Relaxed structures from a DFT study of a Ge vacancy near the interface of SiO2 on Si0.75Ge0.25(001) strained to Si

They can include metastable forms and reference structures, such as a clean host or a free molecule. Learned potentials proposed many of the starting structures, and made any amorphous part.

A periodic cell (Ge19H6O69Si113, charge +1, net moment 1 μB), relaxed in r2SCAN:
207
Lattice="10.8886 0 0 0 10.8886 0 0.5327 0.1803 30.2467" pbc="T T T"
O 2.804 8.254 0.146
O 8.321 2.75 0.292
Si 1.662 7.151 0.581
Si 3.939 9.351 0.62
Si 1.291 1.312 0.692
Si 4.441 4.142 0.66
Si 9.138 9.148 0.729
Si 7.468 7.4 0.761
Si 7.227 1.652 0.851
Si 9.407 3.831 0.896
Si 2.833 5.437 1.864
Si 2.852 0.09 1.969
Si 0.097 8.241 1.951
Si 5.597 8.212 1.954
Si 8.273 5.572 2.062
Si 8.279 10.877 2.101
Si 0.061 2.639 2.17
Si 5.706 2.942 2.224
Si 4.21 6.807 3.238
Si 4.239 1.443 3.339
Si 1.514 4.085 3.321
Si 1.496 9.57 3.301
Si 9.739 6.837 3.367
Si 6.862 9.559 3.409
Si 9.595 1.328 3.489
Si 6.915 4.434 3.658
Si 2.879 2.765 4.711
Si 8.278 8.144 4.681
Si 2.881 8.156 4.678
Si 8.277 2.806 4.806
Ge 0.143 5.41 4.754
Ge 0.099 10.816 4.827
Ge 5.513 10.913 4.784
Ge 6.885 6.565 5.851
Ge 1.527 1.361 6.132
Si 4.193 4.06 6.145
Ge 1.534 6.816 6.129
Si 4.175 9.479 6.124
Ge 6.938 1.395 6.172
Si 9.699 4.029 6.18
Si 9.59 9.441 6.17
Si 5.545 8.026 7.375
Si 5.55 2.741 7.532
Si 2.877 5.422 7.52
Si 8.28 5.369 7.459
Si 10.995 8.133 7.513
Si 2.853 10.838 7.519
Si 8.287 10.85 7.528
Si 0.14 2.676 7.553
Si 4.18 1.353 8.848
Si 9.619 6.765 8.828
Si 6.908 9.425 8.791
Si 9.633 1.332 8.903
Si 1.516 4.03 8.873
Si 6.948 4.053 8.882
Si 4.211 6.792 8.877
Si 1.474 9.488 8.87
Ge 10.979 5.366 10.229
Si 8.282 8.122 10.188
Si 2.85 8.166 10.246
Ge 5.522 10.828 10.2
Si 2.884 2.708 10.258
Si 8.293 2.707 10.277
Ge 5.572 5.408 10.274
Ge 10.994 10.829 10.285
Ge 1.497 6.758 11.635
Si 9.584 9.438 11.618
Ge 1.528 1.345 11.665
Ge 6.879 1.353 11.656
Si 4.217 4.038 11.676
Si 9.645 4.032 11.685
Ge 6.97 6.803 11.68
Si 4.158 9.531 11.657
Si 11.034 2.693 13.033
Si 2.899 5.404 13.041
Si 10.928 8.072 12.982
Si 5.55 8.209 12.981
Si 8.216 10.787 12.965
Si 5.532 2.735 13.13
Si 8.328 5.404 13.08
Si 2.856 10.875 13.114
Si 9.594 1.262 14.226
Si 1.409 9.404 14.293
Si 1.548 4.035 14.391
Si 4.256 6.86 14.352
Si 6.87 9.501 14.417
Si 4.178 1.391 14.543
Si 6.967 4.101 14.478
Si 9.638 6.775 14.484
Si 10.885 10.727 15.568
Si 8.367 2.625 15.68
Si 2.797 8.135 15.683
Ge 11.084 5.389 15.801
Ge 5.762 5.715 15.821
Si 8.258 8.191 15.793
Si 3.02 2.95 15.929
Ge 5.572 10.895 15.895
O 1.051 0.867 16.286
Si 10.065 3.597 16.962
Si 7.292 1.146 17.144
Si 4.204 4.578 17.072
Si 1.807 6.554 17.111
Si 3.942 9.593 17.08
Si 9.407 9.733 17.082
Si 0.798 1.988 17.434
O 2.308 2.601 17.423
Ge 6.922 7.164 17.497
O 3.023 5.584 17.63
O 8.362 10.886 17.633
H 3.003 10.525 17.763
O 5.019 3.964 18.338
H 9.62 3.973 18.315
O 6.807 2.006 18.443
O 1.099 7.198 18.424
O 9.993 8.953 18.4
Si 5.32 8.56 18.613
O 11.195 1.212 18.763
Si 6.321 3.401 19.108
O 7.545 4.474 19.149
O 9.585 6.412 19.182
Si 10.631 7.664 19.163
Si 8.006 6.025 19.386
O 5.915 9.859 19.446
O 4.737 7.532 19.76
Si 10.925 1.242 20.356
O 5.85 3.117 20.609
O 9.336 1.188 20.725
O 11.042 8.139 20.651
O 0.683 2.608 20.896
O 4.652 0.803 21.025
O 7.745 6.343 20.97
Si 5.635 10.416 20.952
O 0.707 10.779 20.96
O 3.267 2.99 21.253
Si 4.55 7.677 21.372
Si 4.722 2.358 21.477
Si 10.939 9.443 21.606
O 7.043 10.89 21.56
O 1.59 4.974 21.651
O 3.029 7.277 21.737
Si 8.596 0.258 21.842
Si 1.786 3.355 21.802
O 4.926 9.206 21.774
O 9.359 9.719 21.865
O 5.513 6.68 22.192
Si 7.015 6.138 22.412
Si 2.323 6.084 22.572
O 6.997 4.582 22.879
O 5.225 2.55 23.008
O 0.795 9.168 23.004
O 8.729 0.969 23.28
O 1.524 2.827 23.306
O 3.467 5.27 23.381
O 7.689 7.011 23.603
O 1.325 6.699 23.678
Si 6.215 3.528 23.842
H 1.969 3.245 24.048
Si 0.658 8.079 24.184
O 10.008 7.786 24.49
Si 8.105 1.24 24.735
O 7.226 2.597 24.689
O 5.349 4.384 24.914
Si 3.941 5.163 24.911
Si 8.57 7.261 24.938
O 7.203 10.846 25.193
O 1.357 8.632 25.516
O 2.77 4.282 25.618
O 4.104 6.628 25.566
O 9.348 1.479 25.745
O 8.71 5.849 25.742
O 7.957 8.399 25.931
O 5.453 8.907 26.049
H 2.835 10.614 26.081
Si 6.914 9.611 26.207
O 0.786 2.72 26.395
Si 4.555 7.707 26.688
Si 2.143 9.457 26.657
Si 10.175 2.281 26.865
Si 2.046 3.602 26.887
O 9.383 3.658 27.221
Si 8.975 5.233 27.213
O 3.235 8.42 27.304
O 3.125 2.658 27.632
O 5.296 4.191 27.69
O 7.004 10.259 27.709
O 5.397 6.873 27.81
O 1.087 9.994 27.772
O 1.599 4.769 27.903
O 10.188 6.091 27.902
O 5.375 1.474 27.973
O 10.357 1.245 28.112
O 7.616 5.399 28.071
Si 4.588 2.851 28.281
Si 6.035 5.485 28.352
Si 6.171 0.291 28.75
Si 0.554 5.595 28.802
Si 11.029 10.815 28.785
O 9.912 9.802 29.407
O 1.401 6.791 29.496
O 5.132 10.205 29.535
H 7.733 7.308 29.579
O 7.122 1.059 29.811
O 4.493 3.118 29.889
O 10.827 4.622 29.929
H 2.362 2.452 29.972
O 5.797 5.397 29.967
O 0.98 0.373 30.096

A periodic cell (Ge19H6O69Si113, charge +2), relaxed in r2SCAN:
207
Lattice="10.8886 0 0 0 10.8886 0 0.5327 0.1803 30.2467" pbc="T T T"
O 2.789 8.251 0.148
O 8.325 2.729 0.288
Si 4.429 4.131 0.635
Si 1.649 7.143 0.57
Si 3.93 9.344 0.608
Si 1.279 1.302 0.675
Si 7.454 7.389 0.747
Si 9.127 9.133 0.715
Si 7.231 1.624 0.826
Si 9.407 3.817 0.88
Si 2.829 5.432 1.851
Si 0.081 8.228 1.947
Si 5.587 8.203 1.949
Si 2.84 0.082 1.957
Si 8.264 5.561 2.043
Si 8.279 10.861 2.097
Si 0.063 2.634 2.162
Si 5.695 2.905 2.181
Si 4.191 6.806 3.228
Si 4.236 1.426 3.325
Si 1.504 4.094 3.311
Si 1.486 9.563 3.288
Si 9.718 6.822 3.366
Si 6.849 9.552 3.404
Si 9.597 1.32 3.476
Si 6.919 4.361 3.597
Si 2.879 2.768 4.684
Si 8.258 8.135 4.677
Si 2.877 8.161 4.672
Si 8.28 2.796 4.798
Ge 0.134 5.408 4.752
Ge 0.1 10.814 4.814
Ge 5.506 10.909 4.782
Ge 6.893 6.623 5.965
Ge 1.521 1.362 6.14
Ge 1.52 6.829 6.117
Si 4.167 9.485 6.125
Ge 6.943 1.385 6.162
Si 4.126 3.994 6.248
Si 9.693 4.03 6.176
Si 9.587 9.444 6.168
Si 5.534 8.067 7.419
Si 8.29 5.362 7.482
Si 2.876 5.48 7.535
Si 10.993 8.143 7.515
Si 2.852 10.845 7.521
Si 8.295 10.856 7.53
Si 0.139 2.687 7.551
Si 5.592 2.74 7.553
Si 9.624 6.779 8.839
Si 6.922 9.449 8.817
Si 9.639 1.339 8.909
Si 4.168 1.358 8.86
Si 1.526 4.026 8.875
Si 6.961 4.064 8.917
Si 4.218 6.815 8.915
Si 1.473 9.497 8.878
Ge 10.993 5.382 10.231
Si 8.287 8.13 10.204
Ge 5.535 10.85 10.213
Si 2.893 2.724 10.271
Si 8.307 2.711 10.294
Ge 5.578 5.42 10.296
Si 2.848 8.185 10.266
Ge 10.998 10.839 10.292
Ge 1.501 6.771 11.648
Si 9.59 9.449 11.629
Ge 1.532 1.353 11.674
Ge 6.889 1.367 11.675
Si 4.224 4.049 11.693
Si 9.662 4.039 11.691
Ge 6.977 6.814 11.697
Si 4.162 9.551 11.668
Si 11.044 2.705 13.043
Si 10.93 8.081 12.993
Si 5.558 8.225 12.989
Si 8.222 10.794 12.976
Si 5.54 2.746 13.143
Si 2.903 5.414 13.052
Si 8.342 5.415 13.087
Si 2.865 10.89 13.125
Si 9.599 1.274 14.235
Si 1.416 9.414 14.297
Si 1.555 4.045 14.403
Si 4.257 6.875 14.357
Si 6.878 9.511 14.43
Si 6.979 4.109 14.486
Si 9.647 6.783 14.497
Si 4.188 1.401 14.555
Si 10.893 10.738 15.572
Si 8.377 2.635 15.693
Si 2.801 8.149 15.689
Ge 11.09 5.395 15.813
Ge 5.774 5.729 15.818
Si 8.264 8.197 15.802
Si 3.026 2.957 15.937
Ge 5.578 10.902 15.905
O 1.061 0.883 16.277
Si 10.076 3.603 16.977
Si 4.213 4.589 17.073
Si 1.813 6.565 17.119
Si 3.946 9.605 17.088
Si 9.416 9.74 17.093
Si 7.298 1.153 17.154
Si 0.809 1.989 17.443
O 2.319 2.607 17.427
Ge 6.931 7.17 17.507
O 3.035 5.598 17.624
O 8.37 10.893 17.633
H 3.004 10.54 17.762
O 5.039 3.981 18.328
H 9.63 3.981 18.328
O 6.811 2.012 18.446
O 1.107 7.206 18.43
O 10.005 8.959 18.402
Si 5.322 8.566 18.618
O 11.2 1.196 18.756
Si 6.329 3.409 19.114
O 7.558 4.475 19.146
O 9.593 6.421 19.181
Si 10.64 7.672 19.175
Si 8.018 6.024 19.395
O 5.92 9.865 19.44
O 4.738 7.534 19.754
Si 10.93 1.241 20.354
O 5.847 3.127 20.609
O 9.34 1.186 20.717
O 11.05 8.146 20.659
O 0.685 2.616 20.87
O 4.657 0.808 21.015
O 7.749 6.341 20.973
Si 5.639 10.42 20.951
O 0.715 10.784 20.967
O 3.265 2.99 21.246
Si 4.55 7.678 21.369
Si 4.72 2.36 21.475
O 1.59 4.98 21.634
Si 10.946 9.45 21.618
O 7.049 10.89 21.554
O 3.028 7.28 21.73
Si 8.6 0.262 21.84
Si 1.783 3.36 21.787
O 4.93 9.207 21.766
O 9.367 9.725 21.871
O 5.513 6.677 22.183
Si 7.011 6.133 22.413
Si 2.322 6.084 22.562
O 6.994 4.577 22.879
O 5.223 2.547 23.005
O 0.801 9.171 23.015
O 8.727 0.982 23.274
O 1.508 2.829 23.287
O 3.466 5.265 23.366
O 7.682 7.007 23.603
O 1.328 6.696 23.672
Si 6.211 3.524 23.842
H 1.957 3.238 24.032
Si 0.658 8.071 24.185
O 10.006 7.772 24.482
Si 8.098 1.236 24.73
O 7.217 2.592 24.695
O 5.342 4.38 24.912
Si 3.933 5.158 24.898
Si 8.57 7.251 24.932
O 7.2 10.835 25.179
O 1.346 8.613 25.528
O 2.76 4.277 25.604
O 4.089 6.621 25.56
O 9.337 1.466 25.747
O 8.705 5.838 25.736
O 7.96 8.389 25.927
O 5.451 8.893 26.029
H 2.82 10.608 26.073
Si 6.911 9.597 26.187
O 0.777 2.712 26.387
Si 4.551 7.7 26.674
Si 2.139 9.448 26.656
Si 10.168 2.271 26.859
Si 2.04 3.593 26.87
O 9.378 3.648 27.225
Si 8.97 5.222 27.204
O 3.239 8.419 27.304
O 3.121 2.646 27.612
O 5.296 4.178 27.682
O 6.995 10.241 27.695
O 5.393 6.864 27.799
O 1.093 9.982 27.784
O 1.601 4.754 27.9
O 10.184 6.081 27.897
O 5.37 1.462 27.971
O 10.357 1.238 28.112
O 7.615 5.392 28.072
Si 4.58 2.84 28.262
Si 6.032 5.477 28.335
Si 6.169 0.273 28.731
Si 0.552 5.583 28.787
Si 11.021 10.804 28.779
O 9.9 9.789 29.4
O 1.393 6.78 29.491
O 5.131 10.194 29.532
H 7.71 7.298 29.568
O 7.134 1.028 29.792
H 2.344 2.432 29.942
O 4.47 3.11 29.873
O 10.829 4.614 29.926
O 5.788 5.39 29.955
O 0.951 0.356 30.111

A periodic cell (Ge19H6O69Si113, charge +2), relaxed in r2SCAN:
207
Lattice="10.8886 0 0 0 10.8886 0 0.5327 0.1803 30.2467" pbc="T T T"
O 2.823 8.24 0.125
O 8.287 2.764 0.304
Si 1.718 7.09 0.527
Si 3.931 9.391 0.539
Si 1.28 1.365 0.668
Si 9.191 9.049 0.692
Si 4.665 4.093 0.773
Si 7.473 7.352 0.795
Si 7.298 1.562 0.853
Si 9.21 3.92 1.037
Si 2.915 5.402 1.8
Si 5.586 8.287 1.838
Si 2.83 0.093 1.917
Si 0.121 8.141 1.933
Si 10.91 2.699 2.117
Si 8.386 10.786 2.061
Si 7.926 5.573 2.343
Si 5.987 2.786 2.446
Si 1.544 4.088 3.246
Si 4.284 6.806 3.155
Si 4.267 1.39 3.298
Si 1.502 9.538 3.255
Si 9.647 1.275 3.424
Si 9.661 6.81 3.36
Si 6.882 9.553 3.353
Si 5.909 5.48 4.264
Si 8.029 2.632 4.463
Si 2.883 8.13 4.591
Si 2.937 2.781 4.654
Ge 0.124 5.382 4.695
Si 8.339 8.231 4.706
Ge 0.182 10.837 4.77
Ge 5.488 10.838 4.765
Si 9.488 4.004 5.912
Si 4.431 4.15 5.854
Ge 1.54 6.792 6.049
Ge 6.943 6.806 5.994
Ge 6.923 1.336 6.1
Ge 1.554 1.422 6.076
Si 4.127 9.451 6.089
Si 9.672 9.513 6.135
Si 10.931 2.729 7.388
Si 5.58 2.77 7.426
Si 2.992 5.41 7.361
Si 8.292 5.402 7.399
Si 5.54 8.136 7.439
Si 0.148 8.134 7.473
Si 2.849 10.867 7.476
Si 8.325 10.873 7.5
Si 1.521 4.061 8.694
Si 4.195 1.404 8.759
Si 9.642 1.381 8.841
Si 6.959 4.072 8.807
Si 4.208 6.797 8.827
Si 9.648 6.763 8.767
Si 1.488 9.505 8.826
Si 6.92 9.499 8.787
Si 8.293 8.128 10.147
Si 2.857 2.733 10.164
Si 8.303 2.741 10.237
Ge 5.579 5.412 10.227
Ge 11.039 5.386 10.16
Si 2.859 8.175 10.215
Ge 5.536 10.902 10.177
Ge 10.995 10.851 10.232
Ge 1.529 1.367 11.597
Ge 6.886 1.404 11.63
Si 4.196 4.053 11.605
Si 9.672 4.064 11.618
Ge 1.504 6.778 11.602
Ge 6.969 6.813 11.629
Si 9.584 9.458 11.566
Si 4.173 9.562 11.599
Si 8.214 10.801 12.935
Si 11.04 2.704 12.995
Si 2.905 5.417 13.012
Si 8.341 5.416 13.041
Si 10.922 8.092 12.956
Si 5.553 8.225 12.951
Si 5.516 2.764 13.1
Si 2.857 10.892 13.068
Si 9.589 1.283 14.19
Si 4.253 6.874 14.321
Si 1.409 9.43 14.253
Si 1.544 4.05 14.351
Si 6.962 4.123 14.439
Si 6.867 9.516 14.389
Si 4.166 1.404 14.506
Si 9.625 6.795 14.455
Si 10.873 10.738 15.547
Si 8.354 2.635 15.656
Si 2.786 8.149 15.656
Ge 11.076 5.394 15.768
Ge 5.762 5.728 15.806
Si 8.234 8.191 15.791
Si 3.01 2.961 15.907
Ge 5.557 10.898 15.876
O 1.028 0.882 16.268
Si 10.052 3.612 16.936
Si 7.274 1.156 17.126
Si 4.197 4.586 17.057
Si 1.791 6.564 17.085
Si 3.935 9.59 17.066
Si 9.391 9.736 17.069
Si 0.783 1.997 17.426
O 2.293 2.616 17.392
Ge 6.904 7.155 17.51
O 3.015 5.6 17.591
O 8.349 10.897 17.603
H 2.993 10.531 17.734
O 5.004 3.974 18.325
H 9.605 4.009 18.282
O 6.776 2.005 18.42
O 1.07 7.194 18.393
O 9.979 8.954 18.379
Si 5.282 8.536 18.63
O 11.188 1.228 18.754
Si 6.295 3.394 19.107
O 7.531 4.456 19.131
O 9.559 6.418 19.181
Si 10.613 7.666 19.154
Si 7.992 6 19.409
O 5.884 9.834 19.444
O 4.684 7.514 19.77
Si 10.923 1.234 20.354
O 5.822 3.107 20.605
O 11.041 8.138 20.632
O 9.332 1.167 20.706
O 0.687 2.591 20.905
O 0.713 10.766 20.937
O 4.652 0.779 21.026
O 7.731 6.274 20.995
Si 5.625 10.384 20.96
O 3.262 2.956 21.314
Si 4.526 7.642 21.395
Si 4.724 2.327 21.5
O 7.047 10.843 21.539
Si 10.95 9.435 21.602
O 1.591 4.928 21.742
Si 8.593 0.241 21.832
O 3.025 7.213 21.803
O 4.912 9.174 21.779
Si 1.776 3.309 21.855
O 9.374 9.712 21.871
O 5.5 6.644 22.196
Si 6.997 6.105 22.445
Si 2.314 6.041 22.668
O 5.253 2.488 23.02
O 6.944 4.57 22.969
O 0.822 9.156 22.988
O 8.707 0.979 23.254
O 1.484 2.732 23.337
O 3.409 5.224 23.54
O 7.693 7.009 23.597
O 1.29 6.689 23.723
Si 6.185 3.475 23.907
H 1.856 3.149 24.116
Si 0.658 8.096 24.194
O 9.997 7.843 24.488
Si 8.133 1.221 24.735
O 7.228 2.562 24.737
Si 8.584 7.249 24.928
O 5.268 4.237 25.006
Si 3.927 5.131 25.061
O 7.267 10.805 25.203
O 1.375 8.653 25.513
O 4.248 6.603 25.635
O 9.416 1.471 25.693
O 8.755 5.816 25.689
O 2.736 4.422 25.918
O 7.958 8.342 25.96
O 5.478 8.919 26.122
H 2.915 10.584 26.087
Si 6.957 9.588 26.23
O 0.86 2.65 26.467
Si 2.187 9.448 26.658
Si 4.608 7.704 26.765
Si 10.21 2.246 26.854
Si 2.048 3.558 27.094
O 9.416 3.63 27.193
Si 9.013 5.206 27.161
O 3.245 8.383 27.32
O 7.073 10.247 27.725
O 3.201 2.653 27.787
O 5.299 4.244 27.791
O 10.243 6.057 27.827
O 1.14 10.014 27.766
O 5.431 6.906 27.94
O 5.507 1.529 27.954
O 7.659 5.401 28.025
O 10.311 1.197 28.1
O 1.428 4.477 28.274
Si 4.691 2.858 28.374
Si 6.106 5.509 28.421
Si 6.211 0.287 28.726
Si 11.047 10.8 28.767
Si 11.346 5.592 28.914
O 1.426 6.782 29.445
O 9.975 9.738 29.39
O 5.073 10.253 29.436
H 7.843 7.137 29.629
O 7.153 0.972 29.848
H 2.447 2.496 30
O 4.742 3.041 30.015
O 0.982 0.426 30.066
O 5.978 5.355 30.054
O 10.498 5.016 30.173

A periodic cell (Ge19H6O69Si113, charge +1, net moment 1 μB), relaxed in r2SCAN:
207
Lattice="10.8886 0 0 0 10.8886 0 0.5327 0.1803 30.2467" pbc="T T T"
H 2.211 2.476 0.134
O 2.69 8.318 0.156
O 8.33 2.639 0.261
Si 7.518 7.54 0.515
Si 4.543 4.597 0.582
Si 1.556 7.197 0.589
Si 3.868 9.404 0.569
Si 9.234 9.179 0.7
Si 1.428 1.409 0.778
Si 9.363 3.804 0.821
Si 7.297 1.544 0.94
Si 2.688 5.474 1.74
Si 5.583 8.246 1.737
Si 8.121 5.616 1.767
Si 0.036 8.207 2.037
Si 2.881 0.074 2.065
Si 10.894 2.615 2.176
Si 8.331 10.739 2.153
Si 5.968 4.876 2.462
Si 6.299 2.629 2.867
Si 4.346 6.627 3.003
Si 1.52 4.06 3.275
Si 9.534 6.729 3.317
Si 1.572 9.44 3.366
Si 6.789 9.438 3.383
Si 9.679 1.15 3.508
Si 4.331 1.389 3.467
Si 8.075 2.431 4.622
Si 2.97 7.937 4.615
Si 3.022 2.891 4.734
Ge 10.908 5.309 4.686
Si 8.05 7.924 4.727
Ge 0.179 10.686 4.847
Ge 5.448 10.717 4.878
Si 9.444 3.91 5.984
Ge 1.562 1.397 6.1
Ge 6.531 6.369 6.11
Ge 1.488 6.688 6.06
Si 9.515 9.299 6.124
Ge 6.892 1.192 6.24
Si 4.489 4.294 6.164
Si 4.086 9.314 6.174
Si 10.894 2.636 7.435
Si 5.553 2.681 7.539
Si 8.192 5.267 7.466
Si 2.866 5.361 7.521
Si 5.459 7.993 7.546
Si 10.964 8.035 7.478
Si 2.8 10.791 7.506
Si 8.281 10.703 7.573
Si 4.145 1.298 8.827
Si 1.442 3.954 8.791
Si 9.577 6.665 8.792
Si 1.415 9.426 8.846
Si 9.604 1.261 8.879
Si 6.934 3.95 8.934
Si 6.869 9.359 8.869
Si 4.106 6.737 8.967
Si 2.811 2.641 10.226
Ge 10.957 5.303 10.214
Si 8.253 8.017 10.209
Ge 5.487 10.801 10.228
Si 8.281 2.619 10.31
Ge 5.522 5.327 10.295
Si 2.769 8.134 10.295
Ge 10.953 10.765 10.282
Si 9.541 9.37 11.615
Ge 1.488 1.278 11.66
Ge 6.84 1.303 11.684
Si 4.147 3.966 11.668
Si 9.63 3.972 11.684
Ge 1.432 6.702 11.652
Ge 6.924 6.724 11.696
Si 4.116 9.495 11.669
Si 11.008 2.635 13.048
Si 10.875 8.018 13.011
Si 5.511 8.158 12.995
Si 8.174 10.72 12.977
Si 5.481 2.688 13.144
Si 2.854 5.35 13.051
Si 8.299 5.337 13.097
Si 2.818 10.828 13.137
Si 9.554 1.206 14.224
Si 1.371 9.353 14.305
Si 1.509 3.986 14.407
Si 4.212 6.806 14.357
Si 6.829 9.452 14.434
Si 6.923 4.051 14.49
Si 9.589 6.723 14.507
Si 4.137 1.345 14.559
Si 10.849 10.686 15.579
Si 8.331 2.57 15.685
Si 2.761 8.086 15.698
Ge 11.046 5.342 15.827
Ge 5.729 5.68 15.841
Si 8.219 8.153 15.819
Si 2.994 2.915 15.946
Ge 5.536 10.854 15.918
O 1.016 0.847 16.266
Si 10.019 3.55 16.977
Si 4.175 4.542 17.095
Si 1.772 6.513 17.133
Si 3.899 9.555 17.091
Si 9.374 9.7 17.102
Si 7.258 1.112 17.165
Si 0.767 1.947 17.435
O 2.275 2.563 17.433
Ge 6.874 7.145 17.516
O 2.988 5.543 17.649
O 8.323 10.847 17.652
H 2.947 10.489 17.755
H 9.555 3.914 18.327
O 4.989 3.937 18.364
O 1.071 7.17 18.444
O 9.965 8.922 18.416
O 6.79 1.994 18.453
Si 5.268 8.541 18.645
O 11.186 1.15 18.754
Si 6.293 3.378 19.137
O 7.505 4.466 19.195
O 9.556 6.376 19.17
Si 10.598 7.631 19.179
Si 7.972 6.02 19.394
O 5.847 9.846 19.478
O 4.681 7.508 19.779
Si 10.924 1.185 20.349
O 5.825 3.073 20.631
O 9.331 1.125 20.69
O 10.991 8.099 20.672
O 0.691 2.544 20.892
O 7.718 6.418 20.959
Si 5.62 10.371 21.008
O 0.711 10.724 20.951
O 4.658 0.768 21.144
O 3.262 2.939 21.348
Si 4.508 7.63 21.396
Si 4.731 2.334 21.556
O 1.552 4.92 21.64
Si 10.94 9.407 21.63
O 7.054 10.812 21.575
Si 1.759 3.305 21.831
O 2.988 7.227 21.764
O 4.911 9.149 21.812
Si 8.597 0.243 21.851
O 9.38 9.718 21.947
O 5.47 6.61 22.189
Si 7.006 6.167 22.406
Si 2.273 6.023 22.581
O 7.077 4.601 22.827
O 0.837 9.12 23.001
O 5.287 2.582 23.061
O 8.721 1.058 23.23
O 1.438 2.798 23.332
O 3.399 5.178 23.38
O 7.62 7.069 23.607
O 1.264 6.634 23.679
Si 6.29 3.597 23.84
H 1.921 3.163 24.079
Si 0.633 8.035 24.18
O 9.963 7.803 24.437
Si 8.208 1.358 24.723
O 7.317 2.71 24.714
O 5.44 4.531 24.855
Si 3.985 5.222 24.877
Si 8.524 7.326 24.931
O 7.326 10.984 25.242
O 4.089 6.769 25.349
O 1.309 8.564 25.531
O 9.521 1.605 25.637
O 2.944 4.324 25.736
O 8.654 5.918 25.741
O 5.466 9.093 25.823
H 2.774 10.615 25.822
O 7.954 8.491 25.921
Si 6.928 9.727 26.18
Si 4.605 7.855 26.44
O 0.925 2.815 26.465
Si 2.154 9.498 26.543
Si 10.284 2.374 26.829
Si 2.158 3.719 27.003
O 9.438 3.725 27.162
Si 8.965 5.279 27.193
O 3.318 8.525 27.165
O 5.583 7.02 27.427
O 5.295 4.332 27.62
O 1.171 10.097 27.68
O 6.914 10.307 27.718
O 3.179 2.847 27.916
O 1.622 4.947 27.89
O 10.147 6.15 27.901
O 5.465 1.635 28.035
O 10.402 1.316 28.058
O 7.622 5.402 28.085
Si 6.037 5.671 28.175
Si 4.72 3.023 28.393
Si 11.202 10.962 28.736
Si 6.113 0.348 28.788
Si 0.508 5.657 28.803
H 7.78 7.568 29.315
O 1.236 6.907 29.517
O 10.145 9.974 29.468
O 4.948 10.32 29.458
O 5.575 5.875 29.716
O 1.306 0.636 29.875
O 10.835 4.566 29.866
O 7.038 0.965 29.975
O 4.938 3.349 29.993
